Simulation summary

Crystal; Case; Theory; Remark; Core-level In 3d binding-energy shift (relative to its element's mean in the defect-free film) [eV]
amorphous InGaZnO4; "In atom (neighbours O at 2.07, 2.23, 2.23, 2.23 and 2.25 Å; H at 1.87 Å; nearest metal Ga at 3.02 Å; 1.87 Å from the defect) at interstitial H (charge -1; as H on metal; nearest metals Ga at 1.9 Å, In at 1.9 Å, Ga at 3.2 Å, Ga at 3.2 Å and Ga at 3.4 Å)"; r²SCAN ΔSCF; "not checked against measurements; a learned potential made the glass; usually not the lowest form at this charge; includes a lasting rearrangement of the glass; without the cell's charged background, about 0.2 eV higher per unit of positive charge"; -0.03